Simulation summary

tetragonal KHF2, point defect S_F, site fraction 1/16
functional: r2SCAN
remark: doubtful
max. atomic spin moment ms: 0.215 μB

monoclinic ZnWO4(0 1 0), 5.8 Å slab
functional: PBE
ionization potential (IP): 7.37 eV

vacancy-ordered double perovskite Cs2TeI6(1 1 1), 6.7 Å slab
functional: LDA
conduction band minimum below the vacuum level: 4.37 eV

MgZn2S3(11-20) (R3m, No. 160), 3.8 Å slab
functional: PBEsol
ionization potential (IP): 6.44 eV

Na2Au3 (Immm), (100) surface, 7.1 Å film
functional: PBE
WF: 4.02 eV

Al3Ni (Pm-3m, No. 221)
functional: PBEsol
calculated density: 4.197 g/cm^3
average nearest-neighbor distance: 2.693 Å
unit cell dimension a: 3.809 Å
average bond length from Al to its 12 closest atoms: 2.693 Å
average bond length from Ni to its 12 closest atoms: 2.693 Å
experiment: Al3Ni (ε, Pnma): density 3.95 g/cm³

Ge5SiP6 (Cm)
functional: PBE+D3(BJ)
remark: doubtful: the gap is so narrow that the bands may be inverted
directionally averaged hole effective mass (harmonic mean): 0.253 m_e

Nb (Im-3m), (110) surface, 7.0 Å film
functional: r2SCAN
remark: doubtful: it includes the strain energy of another functional's geometry
surface energy γ: 2.21 J m⁻²
experiment: Nb (Im-3m): mean surface energy 2.21 J/m² (at melting point, in vacuum, zero creep)

Ge5SSe2Te2 (Cm)
functional: PBEsol
calculated energy band gap: 0.00 eV

In3P2As(11-20) (P3m1, No. 156), 6.2 Å slab
functional: r2SCAN
conduction band minimum below the vacuum level: 4.46 eV

SrPd2As2 (P4/mmm, No. 123), point defect In_Pd, 25% In substitution
functional: r2SCAN
lattice parameter c: 6.178 Å
mean dopant–neighbour distance over the 4 closest atoms: 2.741 Å
change in cell volume per atom: 6.565 %

Cs2LiInCl4 (P4mm, No. 99), point defect Te_Cl (next to 1 Li), site fraction 1/16
functional: PBEsol
substitutional energy: 3.84 eV

corundum-type In2O3(0001), 4.8 Å slab
functional: PBEsol+D3(BJ)
calculated smallest valence-to-conduction band gap at the same k-point: 1.316 eV
experiment: bulk In2O3 (Ia-3): band gap 2.7 eV

KLaTi2O6 (Amm2), neutral O vacancy (site 2 of 3), 40-atom cell
functional: PBEsol
mean outward NN displacement Δr around the defect: 0.059 Å
maximum atomic displacement in the host lattice: 0.160 Å

Mg5AlZn2 (Amm2, No. 38)
functional: r2SCAN
remark: doubtful: the cell and its end members may not have kept one structure
mixing energy relative to Mg5Al3 and Mg5Zn3 in the Amm2 structure: 7.367 meV/atom

Ti4NbN5 (R-3m, No. 166), neutral point defect Ti_Nb, cell size N_atoms = 40
functional: PBEsol
DOS within ~0.4 eV of EF: 0.419 states/eV per atom